First-principles data

Task: estimate the DFT (PBEsol) result for In6GaAs7 [R3m].
Answer: formation energy from the elements -0.2 eV per atom

Task: estimate the DFT-LDA result for Zr2Pt2SiGe [Pmn21] (remark: doubtful: it includes the strain energy of another functional's geometry).
Answer: formation energy from the elements -1.1 eV per atom